Simulation summary

With RPBE on r2SCAN geometries, we obtain for the recoil ejection of HfCl2 from the surface of amorphous HfO2 with 6.7 OH per nm², then modified (added HCl: 5.0 per nm²) (outward-normal kick to the whole HfCl<sub>2</sub> group, 4 Hf-O and 1 Hf-Cl bonds to the surface, Hf 1.85 Å below the highest atom, 1.19 nm² cell, 0 K) (remark: not checked against measurements; a learned potential made the glass) a frozen-fragment dissociation energy for loss of neutral HfCl<sub>2</sub> of 13.49 eV.